Calculations on a Cd-for-Ga substitution in CuAu-ordered Ga₀.₅Al₀.₅As (space group P4̄m2, tetragonal) (ordered alloy) with DFT-r2SCAN yield a minimum Cd–As interatomic distance in charge state -1 of 2.60 Å and a distance of the Cd atom from the lattice site, charge -1 of 0.01 Å.